Calculated properties

rhombohedral manganese tribromide (MnBr3) in R-3c, #167; r2SCAN+rVV10; magnetization M: 1.00 μB/atom
tetragonal AlAgTi2 in P4/mmm, #123; r2SCAN (remark: the magnetic order is undecided); magnetization M: 0.51 μB/atom
double perovskite strontium aluminum niobate; r2SCAN; ρ_calc: 5.50 g/cm³; energy above the convex hull of competing phases: -48 meV/atom; cohesive energy E_c: 6.36 eV atom⁻¹
cubic CoTi2 in Fd-3m, #227; r2SCAN; highest magnetic moment on any atom: 0.83 Bohr magnetons; J_s: 0.00 T; abs(P(E_F)): 0.0 %; energy advantage of parallel spin alignment over the best alternative arrangement: -14 meV per magnetic atom